Calculated properties

Formula, System, Method, Remark, "O 1s binding energy shift without final-state effects, relative to the O average in the defect-free film [eV]", "O 1s binding energy shift without final-state effects, relative to the same atom in the absence of the defect [eV]"
glassy InGaZnO4, "O atom (bonded to 1 In, 1 Ga and 1 Zn; 2.93 Å from the defect) at interstitial H (charge -1; as a hydroxyl; nearest metals In at 2.4 Å, Zn at 2.5 Å, Ga at 2.6 Å, Zn at 2.9 Å and In at 3.0 Å)", DFT (r2SCAN), "not checked against measurements; a learned potential made the glass; the structure isn't a minimum in HSE06; it may ionize in a larger cell; metals trap two of the electrons, and in HSE06 such forms are almost never as stable as charge +1; without the cell's charged background, about 0.2 eV higher per unit of positive charge; with the core hole its sign may differ", -0.34, 0.20
amorphous In-Ga-Zn oxide (In:Ga:Zn = 1:2:1), "O atom (bonded to 2 Ga and 2 Zn; 3.66 Å from the defect) at interstitial H (charge -1; as a hydroxyl; nearest metals Ga at 2.5 Å, Ga at 2.6 Å, Ga at 2.6 Å, In at 2.7 Å and Ga at 3.4 Å)", DFT (r2SCAN), "not checked against measurements; a learned potential made the glass; metals trap two of the electrons, and in HSE06 such forms are almost never as stable as charge +1; includes a lasting rearrangement of the glass; without the cell's charged background, about 0.2 eV higher per unit of positive charge; with the core hole its sign may differ", 0.03, 0.39
"amorphous mixed oxide of indium, gallium and zinc in the atomic proportions 5:1:3", "O atom (bonded to 3 In and 1 Zn; 2.69 Å from the defect) at an O vacancy holding two H (charge +2; as one H on metal and a hydroxyl; the missing O was bonded to 3 In and 1 Ga; nearest metals Ga at 1.8 Å, In at 2.3 Å, In at 2.3 Å, In at 2.3 Å and In at 3.5 Å)", DFT (r2SCAN), "not checked against measurements; a learned potential made the glass; without the cell's charged background, about 0.2 eV higher per unit of positive charge; with the core hole its sign may differ", 0.37, 0.53
amorphous ternary oxide containing indium and zinc in a mole ratio of 1 to 1, "O atom (bonded to 3 In and 1 Zn; to 4 In without the defect; 2.44 Å from the defect) at an O vacancy holding two H (charge 0; as two H on metals; the missing O was bonded to 4 In; nearest metals In at 2.1 Å, In at 2.1 Å, In at 2.3 Å, In at 2.5 Å and In at 3.5 Å)", DFT (r2SCAN), not checked against measurements; a learned potential made the glass; includes a lasting rearrangement of the glass; with the core hole its sign may differ, -0.03, 0.09